Calculations on AgLiHgSiS4 (I-4) with r2SCAN yield a mean electron mass of 0.26 m_e. Calculations on SrGeN2 (I-42d) with HSE06 yield a mean electron mass of 0.29 m_e. Calculations on Ca2Pb3O8 (C2/m) with r2SCAN yield a mean electron mass of 0.36 m_e. With WC, we obtain for Cd2PCl2 (C2/m) a mean electron mass of 0.33 m_e. Calculations on KRbTe (F-43m) with LDA yield a mean electron mass of 0.28 m_e. Calculations on Ge5S2SeTe2 (C2/m) with r2SCAN (remark: doubtful: the gap is so narrow that the bands may be inverted) yield a mean electron mass of 0.13 m_e. Calculations on Cd4ZnSSe4 (R3m) with PBEsol yield a mean electron mass of 0.06 m_e. With r²SCAN+rVV10, we obtain for Cr2AlGaS6 (Cm) a mean electron mass of 1.01 m_e. With r²SCAN+SOC, we obtain for Mg2AgGaTe4 (I-42m) a mean electron mass of 0.16 m_e. With PBEsol, we obtain for Fr2Na3Cl5 (C2/m) a mean electron mass of 0.36 m_e. With LDA, we obtain for GaAl4As5 (I-4m2) a mean electron mass of 0.19 m_e. With r²SCAN+D3(BJ)-ATM, we obtain for CsKIn2Cl6 (R3) a mean electron mass of 0.48 m_e. With LDA, we obtain for Cs2GeF2Cl4 (I4/mmm) a mean electron mass of 0.71 m_e. With PBEsol, we obtain for CsKO (R3m) a mean electron mass of 0.38 m_e. With GLLB-SC, we obtain for Zn4STe3 (P3m1) a mean electron mass of 0.15 m_e. Calculations on BaSrMgB2O6 (Cm) with PBEsol yield a mean electron mass of 0.53 m_e. Calculations on LiLaSe2 (R-3m) with PBEsol+D3 yield a mean electron mass of 0.42 m_e. Calculations on Sr4SeTe3 (Cmmm) with WC (remark: doubtful) yield a mean electron mass of 0.33 m_e. With TM, we obtain for KLiNb2O6 (R3) a mean electron mass of 1.47 m_e. Calculations on K3Rh3TeSe5 (Cm) with PBEsol (remark: doubtful) yield a mean electron mass of 0.27 m_e. With LDA, we obtain for Rb2ZnSe2 (Ibam) a mean electron mass of 0.21 m_e. Calculations on Na2MgZnB2N4 (C222) with r2SCAN yield a mean electron mass of 0.44 m_e. Calculations on B4P2AsSb (R3m) with PBEsol (remark: doubtful: the gap is so narrow that the bands may be inverted) yield a mean electron mass of 0.31 m_e. Calculations on CdAlNO (Pmc2_1) with AM05 yield a mean electron mass of 0.22 m_e. Calculations on Cs2K2OAt2 (I4/mmm) with r2SCAN yield a mean electron mass of 0.31 m_e. Calculations on BeInAlSe2S2 (C2) with HSE06 yield a mean electron mass of 0.24 m_e. With r²SCAN+rVV10, we obtain for Ba4Cd2Sb3P (Cm) a mean electron mass of 0.73 m_e. With BLYP, we obtain for Mg2SnGeO6 (R3) a mean electron mass of 0.28 m_e. Calculations on Au2In2Te3Se (P1) with PBEsol yield a mean electron mass of 0.44 m_e. Calculations on Mg3Zn2S2SeTe2 (Cm) with r2SCAN yield a mean electron mass of 0.21 m_e. Calculations on AgSc2AsSe2 (I-4m2) with optB88-vdW yield a mean electron mass of 1.23 m_e. Calculations on K2Li3I5 (C2/m) with r²SCAN+D3(BJ) yield a mean electron mass of 0.32 m_e.